1. rhombohedral YHBrI (space group R3m): HSEsol calculated E_gap 4.0 eV
2. RuPtAl4 (space group R-3m): PET-OMAD-S (machine-learned potential) (remark: without LO-TO splitting) ω_max(Γ) 308 1/cm